With RPBE//r2SCAN+rVV10, we obtain for the reaction O-SiH(NMe2)2* + H2O → O-SiH(NMe2)(OH)* + HNMe2 (co-reactant's ligand exchange; following O-H* + SiH(NMe2)3 → O-SiH(NMe2)2* + HNMe2; the grafted Si is bonded to one O of the surface) on α-cristobalite SiO₂(101) with single silanols (one OH per surface Si) at 4.9 per nm² (1.63 nm² cell) (remark: r2SCAN+rVV10 missed its lab check on barriers; a higher saddle may lie on the way) a transition-state energy relative to the adsorbed state of 1.17 eV and an apparent barrier referenced to separated reactants of 1.01 eV.